The etch step *RuO + *F → RuOF(g) (the Ru is an adatom, and takes F from the terrace) on Ru(10-10) with a terrace F coverage of 4.4 nm⁻² (0.92 nm² cell) was studied in r2SCAN+rVV10 (remark: its electronic state is in doubt; r2SCAN+rVV10's magnetism here may be an artefact; the saddle may be that of another motion), where its r(Ru-F) at the TS, bond formed equals 3.87 Å, its Ru–F distance at the saddle point, shorter of two bonds broken by the reaction equals 1.91 Å, its Ru-F distance at the transition state, a bond that the reaction breaks, longer of two equals 2.82 Å and its lower bound on the magnitude of the transition-state imaginary frequency equals 78 cm-1.